Calculated properties

initially bare CoSi2(111), ending in a Si-Co-Si trilayer, after adsorbing 0.9 S per nm², 1.10 nm² cell | r2SCAN+rVV10 | number of broken back bonds in the cell: 0
isolated Mn atom on pristine Pnma-NiSi(010) (b < a, c) | transition-state theory on rev-vdW-DF2 with r2SCAN+rVV10's prefactor (remark: the same calculation in r2SCAN+rVV10 missed its lab check on barriers; the thin slab distorts; the surface is metastable, as it has a lower form) | rate per path of hopping in the easiest direction (25 °C): 0.0016 s⁻¹ | rate per path of hopping in the easiest direction (100 °C): 2.0 s⁻¹ | rate per path of hopping in the easiest direction (250 °C): 6700 s⁻¹ | rate per path of hopping in the easiest direction (400 °C): 610000 s⁻¹
corundum (alumina), Ni_i center, charge +3, spin 1/2, about Ci symmetry, nucleus: O with 4 Al at 1.89 to 2.09 Å and 1 Ni at 1.98 Å, 1.98 Å from the atom with the most spin, mean of 2 alike | r2SCAN on HSE06 geometries | quadrupole coupling eQVzz/h of ¹⁷O: 2.36 MHz | net spin on the atom (in its Voronoi cell): 0.117 electrons
the aqueous cleavage of the Ge-O bond of Ge(OH)3-OH by H2O2 (keeping its O-O bond), 3 further explicit waters, etchant at 1 mol/L, associative path | LC-ωPBE-D3(BJ)/SMD//B3LYP-D4 (remark: this method missed its lab check) | Gibbs energy barrier at 25 °C (largest rise from the reactants or any minimum reached first): 58.9 kJ/mol | log10 of the Eyring rate per bond in s⁻¹ (25 °C, 1 mol/L of etchant): 2.5
polar orthorhombic hafnium oxide in Pca21, Lu_Hf center, charge 0, spin 1/2, about C1 symmetry, nucleus: O with 3 Hf at 2.05 to 2.15 Å, 2.72 Å from the atom with the most spin | PBEsol on HSE06 geometries (remark: a lower, rearranged state exists; the defect's images may have set the spin's place; the electron may be partly the host's own) | isotropic ¹⁷O hyperfine coupling a: -3.75 MHz | axial ¹⁷O hyperfine coupling b (A∥ = a + 2b): -9.46 MHz | quadrupole coupling eQVzz/h of ¹⁷O: 0.85 MHz | net spin on the atom (in its Voronoi cell): 0.059 electrons
a-In–Ga–Zn–O with cation ratio In:Ga:Zn = 3:1:2, O atom (neighbours Ga at 1.85 Å (which has 4 O), Zn at 1.96 Å (3 O), In at 2.06 Å (5 O), Zn at 2.43 Å (6 O); 2.9 Å from the defect) at an O vacancy holding two H (charge 0; as two H on metals; the missing O was bonded to 1 In and 2 Zn; nearest metals Zn at 2.0 Å, In at 2.0 Å, Zn at 2.3 Å, In at 3.2 Å and Ga at 3.5 Å) | r2SCAN (remark: such values missed their lab check; a learned potential made the glass; the sign means little, as η is near 1) | quadrupole coupling C_Q of ¹⁷O: 3.35 MHz | field-gradient asymmetry η: 0.86
gas-phase dissociative ionization e⁻ + ScPhCl2 → ScPhCl + Cl⁺ + 2 e⁻ | r2SCAN-D4//ωB97X-D3(BJ) (remark: not checked against measurements) | thermochemical threshold energy at 0 K: 18.36 eV
non-crystalline In-Zn oxide of metal composition In:Zn = 2:1, O atom (bonded to 3 In and 1 Zn; 3.95 Å from the defect) at interstitial H (charge +1; as a hydroxyl; nearest metals Zn at 2.3 Å, In at 2.6 Å, In at 2.7 Å, In at 2.7 Å and In at 2.8 Å) | LAK on r2SCAN geometries (remark: such values missed their lab check; a learned potential made the glass; the structure isn't a minimum in HSE06) | quadrupole coupling C_Q of ¹⁷O: 2.65 MHz
a-InGaZnO4 (6.9 OH/nm²), band of the O-C stretch of CH bonded to two C and O (mixed with the C-C stretch of CH3 bonded to C; one mode per cell) at the reacting site before the step O-AlMe(OiPr)* + H2O → O-Al(OH)(OiPr)* + CH4 (earlier: AlMe2(OiPr) monomer binds at O-H and loses Me as CH4), 1.2 nm² per periodic cell | PBEsol (remark: not checked against measurements; one small patch, and a learned potential made the glass) | infrared intensity (per cell, field normal to the surface): 16 km/mol
reactant complex of the gas-phase protolysis Ru(Me-amd)2(CO)2 + HCOOH → Ru(Me-amd)(HCOO)(CO)2 + HMe-amd, singlet; HMe-amd: N,N'-dimethylacetamidine, Me-amd: N,N'-dimethylacetamidinate | ωB97X-D3(BJ) | H-N distance (bond that the reaction forms): 1.67 Å | H-N Mayer bond order (bond that the reaction forms): 0.09
amorphous In-Zn oxide (In:Zn = 1:2), O atom (of a hydroxyl; neighbours Zn at 2.04 Å (which has 4 O), In at 2.16 Å (6 O), Zn at 2.20 Å (5 O); H at 0.974 Å; 0.97 Å from the defect) at interstitial H (charge +1; as a hydroxyl; nearest metals Zn at 2.4 Å, Zn at 2.5 Å, Zn at 2.5 Å, In at 2.6 Å and Zn at 2.6 Å) | r2SCAN with half a core hole (remark: such values missed their lab check; a learned potential made the glass) | shift of the onset of the O K-edge absorption (relative to the same atom without the defect): 2.43 eV | shift of the centroid of the O K-edge absorption (relative to the same atom without the defect): 1.45 eV
gaseous AlMe(NiPr2), name: (diisopropylamido)(methyl)aluminium | CCSD(T)//ωB97X-D3(BJ) (remark: not checked against measurements) | vertical ionization energy: 6.83 eV | adiabatic ionization energy: 5.56 eV | vertical electron affinity: 0.69 eV | adiabatic electron affinity: 1.06 eV | anion vertical detachment energy: 1.33 eV